Simulation summary

[HISS] monoclinic HfO2 [P21/c], Co at an interstitial site (Co_i), μ_tot(q = 0) = 1 μB, μ_tot(q = -1) = 0 μB (remark: a lower electronic state was found; such barriers missed their lab check, and real ones can be far lower): classical electron capture barrier at charge 0 from the configuration coordinate diagram = 0.06 eV, nonradiative electron capture barrier in the Marcus approximation, charge state 0 before capture = 0.06 eV